{"compound": "amorphous SiO2 surface with an OH density of 4.1 nm⁻²", "system": "(cyclopentadienyl)trimethoxohafnium adsorbed on a full inhibitor layer of (dimethylamino)trimethylsilane (bound by SiMe3(NMe2) + H* → SiC3H9* + C2H7N; 2.8 per nm²), less one molecule per cell,, surface cell area 1.45 nm²", "method": "transition-state theory on HSE06-D3(BJ)//r2SCAN+rVV10", "remark": "not checked against measurements; one patch of a glass that a learned potential made; the slab has a lower form; with estimated vibrations", "activation energy for molecular desorption from the Arrhenius equation at 250 °C [eV]": 0.65, "log10[k_des,mol (s⁻¹)] at 150 °C": 10.5, "log10[k_des,mol (s⁻¹)] at 250 °C": 12.0, "log10[k_des,mol (s⁻¹)] at 350 °C": 13.0}